First-principles data

r²SCAN predicts that Ac2Te3S2 in Cmcm, no. 63 has a density of 7.00 g/cm³, an energy above competing phases of 23 meV/atom, a cohesive energy of 4.52 eV/atom and a states at Fermi level of 0.16 per eV per atom.